Simulation summary

formula; symmetry; functional; volume [Å³/atom]
Be₂Hg₂ZnS₅; I4̄m2; PET-MAD-S 1.6 (machine-learned potential); 20